Simulation summary

- TlSmP2Se6 (P2_1, no. 4): r2SCAN and r2SCAN+rVV10 n_b 2.711, refractive index for light polarized at θ = 59° from z and φ = 180° from x 2.723, refractive index for light polarized at θ = 31° from z and φ = 0° from x 2.762
- HfZrON2 (I4mm, no. 107): r2SCAN refractive index for light polarized perpendicular to the c axis 2.381, n_c 2.005